DFT results

Q: What does transition-state theory on rev-vdW-DF2 with r2SCAN+rVV10's prefactor give for C_1 on clean ZrN(100) (remark: the same calculation in r2SCAN+rVV10 missed its lab check on barriers; the program warned about an electronic state)?
A: The single-path hopping rate in the most favourable direction at 25 °C is 1.9e-20 s⁻¹, the single-path hopping rate in the most favourable direction at 100 °C is 6.6e-14 s⁻¹, the single-path hopping rate in the most favourable direction at 250 °C is 1.9e-06 s⁻¹ and the single-path hopping rate in the most favourable direction at 400 °C is 0.027 s⁻¹.

Q: What does HSE06 give for oxygen-site arsenic in o-hafnium(IV) oxide (Pca2_1) (at the 4a Wyckoff position with 3 Hf + 1 O neighbours, average distance 2.21 Å) (remark: not checked against measurements)?
A: The maximum stable charge state is 7 e.

Q: What does r2SCAN+rVV10 give for the etch step (*Ge)2(*GeH)Si(OH) + H2O(g) + H2O(g) → (*Ge)(*GeH)Si(OH)2 + *GeH + H2O(g) (H2O breaking the Si-Ge back bond, with a second H2O as the proton's relay) on Si0.5Ge0.5(100) surface with OH on the Si atom and H on the Ge atom of every dimer, on alternating sides of the dimer row (at the silicon atom that originally has one 1.66 Å Si-O bond and 2.39, 2.39 and 2.46 Å Si-Ge bonds, losing the 2.39 Å bond, 1.22 nm² per cell) (remark: this method missed its lab check on barriers; one random arrangement of the alloy)?
A: The activation energy from the adsorbed state is 1.58 eV, the ΔE_TS vs. isolated reactants is 0.22 eV and the reverse activation barrier with respect to the adsorbed final state is 1.19 eV.

Q: What does BEEF-vdW on rev-vdW-DF2 geometries give for an ordered monolayer of the carboxylic acid C13H26O2 (R-COOH → RCOO* + ½ H2, R = dodecyl) on pristine (100) face of TiC (molecular coverage 3.57 nm⁻², 1 per periodic cell) (remark: this kind of calculation missed its lab check; such changes were mostly too negative)?
A: The work function change upon coating is -0.28 eV.